DFT results

Calculations on the reaction Si-O + NH3 → Si-NH2 + H-O of one molecule with one Si-O bond in amorphous La2Si2O7 (at one 1.62 Å bond picked for a low transition state, with the attacked Si bonded to 4 O, and the leaving O to 1 Si and 2 La at angles of 85° and 125° to the bond) with r2SCAN+rVV10 (remark: barely checked against measurements; a learned potential made the glass; other bonds change too; probably about 0.2 eV too low, to judge by coupled cluster on molecules; the search is unsure in glasses with a metal; the highest of 3 saddles; a higher saddle may lie on the way) yield a transition-state energy (relative to the free gas and the empty glass) of 0.40 eV.
Calculations on the reaction Si-C + HCl → Si-Cl + H-C of one molecule with one Si-C bond in amorphous SiOCN with 11% H (modelled as Si40O40N18C10H14) (mean over 3 typical bonds) with PBE0-D3(BJ) on r2SCAN+rVV10 geometries (remark: barely checked against measurements; the glass is a bond-switching model; probably about 0.2 eV too low, to judge by coupled cluster on molecules; many such bonds gave no path; at some sites a higher saddle may lie on the way) yield a transition-state energy (relative to the free gas and the empty glass) of 1.64 eV and an activation barrier (from the molecule's lowest state beside the bond) of 2.11 eV.
With r2SCAN on r2SCAN+rVV10 geometries, we obtain for the reaction In-O + H2 → In-H + H-O of one molecule with one In-O bond in In2O3 glass (single 2.13 Å bond chosen for low E_TS, 5 O around the attacked In and 4 In around the leaving O, whose other bonds make 102°, 112° and 141° with this one) (remark: barely checked against measurements; a learned potential made the glass; other bonds change too; probably about 0.2 eV too low, to judge by coupled cluster on molecules; the search is unsure in glasses with a metal; reducing the cations instead may be far more favourable; includes a lasting rearrangement of the glass) a transition-state energy (relative to the free gas and the empty glass) of 0.95 eV.
Calculations on the reaction Si-O + HCl → Si-Cl + H-O of one molecule with one Si-O bond in Hf2Si2O5N2 glass (representative scissile bond of 1.67 Å, attacked Si center bearing 2 O and 2 N, departing O 2-fold coordinated by Si with a bond angle of 129°) with r2SCAN on r2SCAN+rVV10 geometries (remark: barely checked against measurements; a learned potential made the glass; other bonds change too; probably about 0.2 eV too low, to judge by coupled cluster on molecules; the search is unsure in glasses with a metal; the highest of 2 saddles) yield a transition-state energy (relative to the free gas and the empty glass) of 2.02 eV and an activation barrier (from the molecule's lowest state beside the bond) of 0.18 eV.
With PBE0-D3(BJ) on r2SCAN+rVV10 geometries, we obtain for the reaction B-O + CH3OH → B-OCH3 + H-O of one molecule with one B-O bond in BPSG with an atomic ratio B:P:Si = 3:2:14 (modeled as Si28B6P4O75) (for one 1.38 Å B–O bond chosen for a low-energy transition state, attacked B bonded to 3 O, leaving O bonded to 1 B and 1 Si with a bond angle of 127°) (remark: barely checked against measurements; the glass is a bond-switching model; probably about 0.2 eV too low, to judge by coupled cluster on molecules) a transition-state energy (relative to the free gas and the empty glass) of 0.40 eV and an activation barrier (from the molecule's lowest state beside the bond) of 0.99 eV.
Calculations on the reaction Si-O + H2 → Si-H + H-O of one molecule with one Si-O bond in Si4O5N2 glass (mean value for 3 representative bonds) with rev-vdW-DF2 on r2SCAN+rVV10 geometries (remark: barely checked against measurements; a learned potential made the glass; probably about 0.2 eV too low, to judge by coupled cluster on molecules; at some sites the attacked bond doesn't fully break) yield a transition-state energy (relative to the free gas and the empty glass) of 2.57 eV and an activation barrier (from the molecule's lowest state beside the bond) of 2.58 eV.
With PBE0-D3(BJ) on r2SCAN+rVV10 geometries, we obtain for the reaction Si-CH3 + H2S → Si-SH + CH4 of one molecule with one Si-CH3 bond in Si40C44H60 model of a-SiC:H at 42 at% H (at one typical 1.86 Å bond of the attacked SiC4 unit, leaving-group C attached to 3 H and 1 Si, its other bonds at 107°, 113° and 114° to this one) (remark: barely checked against measurements; the glass is a bond-switching model; probably about 0.2 eV too low, to judge by coupled cluster on molecules; the highest of 2 saddles) a transition-state energy (relative to the free gas and the empty glass) of 2.63 eV and an activation barrier (from the molecule's lowest state beside the bond) of 2.77 eV.
Calculations on the reaction O-AlMeCl* + OH → O-AlCl(OH)* + Me (ligand's substitution by a radical; following O-H* + AlMe2Cl → O-AlMeCl* + CH4; the grafted Al is bonded to one O and one OH of the surface) on hydroxylated (101) surface of α-cristobalite SiO2, 4.9 OH nm⁻², all single silanols (slab model with a 1.63 nm² lateral cell) with rev-vdW-DF2//r2SCAN+rVV10 (remark: not checked against measurements; a barrierless path may exist; the saddle may be that of another motion) yield a transition-state energy (relative to the separated reactants) of -1.51 eV and a reverse barrier (from the adsorbed products) of 0.55 eV.
Calculations on the reaction Ge-Se + HF → Ge-F + H-Se of one molecule with one Ge-Se bond in GeSe glass (attack on Ge bonded to 4 Se, cleaving one typical 2.4 Å bond to Se that bridges 2 Ge at 98°) with r2SCAN on r2SCAN+rVV10 geometries (remark: barely checked against measurements; a learned potential made the glass; probably about 0.2 eV too low, to judge by coupled cluster on molecules; the highest of 2 saddles) yield a transition-state energy (relative to the free gas and the empty glass) of 1.26 eV and an activation barrier (from the molecule's lowest state beside the bond) of 1.37 eV.
With rev-vdW-DF2 on r2SCAN+rVV10 geometries, we obtain for the reaction Ga-O + H2S → Ga-SH + H-O of one molecule with one Ga-O bond in Ga2O3 glass (for one 1.91 Å Ga–O bond chosen for its low-energy transition state, attacked Ga coordinated by 5 O, leaving O by 3 Ga, Ga–O–Ga angles 120° and 121° to that bond) (remark: barely checked against measurements; a learned potential made the glass; other bonds change too; probably about 0.2 eV too low, to judge by coupled cluster on molecules; the search is unsure in glasses with a metal; the attacked bond doesn't fully break) a transition-state energy (relative to the free gas and the empty glass) of 0.75 eV and an activation barrier (from the molecule's lowest state beside the bond) of 0.61 eV.
Calculations on the etch step (*N)2(*NH)Si(NH2) + HF(g) + NH3(g) → (*N)(*NH)SiF(NH2) + *NH + NH3(g) (HF breaking the Si-N back bond (to *N), with NH3 as the proton's relay) on Si3N4 (amorphous, surface NH2: 4.3 nm⁻², surface NH: 4.3 nm⁻²) (Si center with Si-N distances of 1.71, 1.71, 1.81 and 1.85 Å before reaction, 1.81 Å bond cleaved, 1.16 nm² simulation cell) with HSE06-D3(BJ)//r2SCAN+rVV10 (remark: r2SCAN+rVV10 missed its lab check on barriers; a lower path may exist; its edge-sharing tetrahedra may be unusually reactive; one patch of a glass that a learned potential made; one site of one small amorphous model; the surface is metastable, as it has a lower form) yield a transition-state energy (relative to the separated reactants) of 0.53 eV and a reverse barrier (from the adsorbed products) of 1.06 eV.
With r2SCAN+rVV10, we obtain for the reaction Ge-Se + NH3 → Ge-NH2 + H-Se of one molecule with one Ge-Se bond in amorphous GeSe2 (mean over 3 typical bonds) (remark: barely checked against measurements; a learned potential made the glass; probably about 0.2 eV too low, to judge by coupled cluster on molecules; a higher saddle may lie on the way; at some sites a higher saddle may lie on the way) a transition-state energy (relative to the free gas and the empty glass) of 1.20 eV and an activation barrier (from the molecule's lowest state beside the bond) of 1.29 eV.